DFT results

[HSE06 with spin–orbit coupling] CoP2 (space group P21/c), electrons: S at carrier concentration 1e+18 cm⁻³ and T = 300 K = -671 μV K⁻¹, S at carrier concentration 1e+19 cm⁻³ and T = 300 K = -473 μV K⁻¹, S at carrier concentration 1e+20 cm⁻³ and T = 300 K = -282 μV K⁻¹, S at carrier concentration 1e+21 cm⁻³ and T = 300 K = -107 μV K⁻¹